Formula & Space group & Case & Method & Remark & Result \\
\hline
PbSrPBr & No. 160 & - & DFT-r2SCAN & - & ΔH$_f$ -1.33 eV/atom \\
W2CrSe4Te2 & P3m1 & at 6 GPa & GW (G0W0 from r2SCAN) & - & calculated smallest valence-to-conduction band gap at the same k-point 0.993 eV \\
barium vanadium nickel phosphide BaVNiP$_2$ & No. 119 & +2% biaxial strain in the (001) plane & DFT-PBEsol & - & unit cell dimension a 3.939 Å; lattice constant c 12.26 Å; density ρ 5.392 g/cc; average nearest-neighbor distance 2.515 Å; shortest Ba–X distance (X in the first shell) 3.353 Å; longest Ba bond length in the first coordination shell 3.939 Å \\
BaSi$_7$P$_{10}$ & No. 1 & -1.6% biaxial strain in the (001) plane & DFT-r2SCAN & - & calculated band gap E$_g$ 0.92 eV \\
C$_{18}$H$_{14}$O$_2$S$_2$ & No. 2 & at 1 GPa & rVV10 & doubtful & harmonic mean of the directional hole effective masses 1.359 m₀ \\
WSiC$_2$ & No. 160 & +1.6% uniaxial strain along [1-100] & DFT (LDA) & - & N(E) within ~0.2 eV of E$_F$ 0.394 states/eV per atom; Fermi-surface average of v$_F$ 3.437 10⁵ m/s \\
AgAlSTe & No. 24 & - & PET-OMat-S (machine-learned potential) & - & incompressibility 44 GPa \\
C$_{12}$H$_{32}$N$_2$Se$_9$ & No. 5 & - & r2SCAN+D3(BJ) & - & Hill shear modulus 2.48 GPa; Hill Young's modulus E$_H$ 6.78 GPa; isotropic Poisson ratio (VRH) 0.366 \\